{"formula": "silicon", "case": "complex formed by substitutional zinc and substitutional boron, most stable configuration of each charge state", "xc": "HSE06 hybrid DFT", "remark": "the spin is unsure; it may have changed its form", "defect level (0/-1) above E_v with -2% biaxial strain in the (001) plane, in the energetically preferred orientation [eV]": 0.255}
{"formula": "PH2(a) → PH(a) + H(a) on CoSi(100)-Co/Si", "xc": "rev-vdW-DF2", "remark": "not checked against measurements", "reaction energy E_rxn, non-interacting separate adsorbates [eV]": -0.12}
{"formula": "the gas-phase dissociative ionization e⁻ + Mo(NMe2) → Mo + NMe2⁺ + 2 e⁻", "xc": "B2GP-PLYP-D3(BJ)//ωB97X-D3(BJ)", "remark": "not checked against measurements; a ground state's spin is unsure; the ion is taken intact, though it has a lower isomer", "0 K thermochemical threshold energy [eV]": 11.14}
{"formula": "Pt (111), bare", "case": "reaction MoCl5 → MoCl4* + Cl* at a full inhibitor layer of acetylacetone (enol) (bound by Hacac → C5H7O2* + ½ H2; 2.4 per nm²), 1.67 nm² periodic slab model", "xc": "r2SCAN+rVV10", "remark": "not checked against measurements; a higher saddle may lie on the way; a surface atom is drawn up, over an unknown barrier; an unconfirmed saddle; the inhibitors move aside, over an unknown barrier", "transition-state energy relative to the separated reactants [eV]": 0.70, "transition-state energy relative to the adsorbed state [eV]": 1.88, "increase in TS energy caused by the inhibitor, relative to the uninhibited surface, each at its best site [eV]": 3.80}
{"formula": "anti-post-perovskite V3PN", "case": "at the r2SCAN equilibrium geometry, lattice constants ordered a < c < b", "xc": "PBEsol + Boltzmann transport with a constant mean free path", "remark": "the same calculation in r2SCAN missed its lab check", "Hall carrier concentration n_H at 295 K (from the magnitude of the mean R_H) [×10²² cm⁻³]": 4.64, "295 K Hall mobility per nm of MFP [cm² V⁻¹ s⁻¹]": 1.28}
{"formula": "a-InZnO (In:Zn = 1:1)", "case": "O atom (of a hydroxyl; neighbours In at 2.25 Å (which has 5 O), In at 2.31 Å (5 O), In at 2.50 Å (5 O); H at 0.973 Å; 0.97 Å from the defect) at interstitial H (charge -1; as a hydroxyl; nearest metals In at 2.6 Å, Zn at 2.6 Å, In at 2.6 Å, Zn at 2.7 Å and In at 2.9 Å)", "xc": "HSE06 ΔSCF on r2SCAN geometries", "remark": "a learned potential made the glass; it may ionize in a larger cell; metals trap two of the electrons, and in HSE06 such forms are almost never as stable as charge +1; without the cell's charged background, about 0.2 eV higher per unit of positive charge", "O 1s core-level shift (CLS) from the mean O binding energy in the pristine film [eV]": 1.03}
{"formula": "gas-phase reaction B(CH2SiMe3)Cl2 → BCl2 + CH2SiMe3", "xc": "a collision-limit estimate on r2SCAN-D4//PBE0-D3(BJ)", "remark": "not checked against measurements", "maximum possible log10 k∞ at 200 °C, k∞ in s⁻¹": -25.9, "maximum possible log10 k∞ at 300 °C, k∞ in s⁻¹": -17.8, "maximum possible log10 k∞ at 400 °C, k∞ in s⁻¹": -12.1}
{"formula": "Zr-substituted anatase TiO2 (1 Zr on Ti sites per 8 formula units)", "case": "(101) film at +2% biaxial strain, space group P1, the ideal anatase cell's axes", "xc": "r2SCAN+rVV10", "remark": "this method missed its lab check; the cell is polar, so this may be a frozen ferroelectric's response; r2SCAN+rVV10 missed a lab check of how strain shifts anatase's soft mode", "soft-mode frequency (E ∥ a) [cm-1]": 113, "wavenumber of the soft transverse optical phonon polarised along b [cm-1]": 128, "polar soft-mode frequency ω_SM along c [cm-1]": 292, "fractional soft-mode contribution to ε_ion along a": 0.28, "soft-mode fraction of the ionic dielectric tensor component ε_ion,bb": 0.14, "fractional soft-mode contribution to ε_ion along c": 0.24}
{"formula": "H2S adsorbed on clean tetragonal W2N(001) (β-Mo2N type)", "case": "not dissociated, surface concentration 0.68E14 cm-2", "xc": "r2SCAN+rVV10", "remark": "this method missed its lab check; the clean slab may have lower forms; the surface is metastable, as it has a lower form; at best metastable, as a reacted form is lower in r2SCAN+rVV10; a bond of the surface opens", "adsorbate binding energy E_b (more negative = stronger binding) [eV]": -1.17}
{"formula": "pair of neutral Ge and Y atoms in vacuum", "case": "putative electronic ground state", "xc": "scalar-relativistic r2SCAN", "energy of the next electron configuration found above the lowest at 0.3 Å separation [eV]": 0.76, "energy of the next electron configuration found above the lowest at 0.35 Å separation [eV]": 0.67, "energy of the next electron configuration found above the lowest at 0.4 Å separation [eV]": 0.28, "energy of the next electron configuration found above the lowest at 0.6 Å separation [eV]": 0.05, "energy of the next electron configuration found above the lowest at 0.7 Å separation [eV]": 0.37, "energy of the next electron configuration found above the lowest at 0.8 Å separation [eV]": 0.18}
{"formula": "Al substituting for one Si atom in the top layer of the Co/Si-terminated CoSi2(110) surface", "xc": "BEEF-vdW on rescaled rev-vdW-DF2 geometries", "remark": "the same calculation in rev-vdW-DF2 missed its lab check on pure metals", "substitution energy E_sub (Al on the Si site, elemental solid reference states) [eV]": -0.01, "E_seg (vs. equivalent site 3.8 Å deep, negative when this site is preferred) [eV]": -0.04}
{"formula": "a-GaZnO (Ga:Zn = 5:1)", "case": "O atom (bonded to 3 Ga; to 4 Ga without the defect; 2.26 Å from the defect) at an O vacancy holding two H (charge 0; as two H on metals; the missing O was bonded to 2 Ga and 2 Zn; nearest metals Zn at 1.8 Å, Ga at 2.0 Å, Ga at 2.1 Å, Zn at 2.3 Å and Ga at 3.3 Å)", "xc": "HSE06 on r2SCAN geometries", "remark": "such values missed their lab check; a learned potential made the glass", "¹⁷O C_Q [MHz]": 5.46}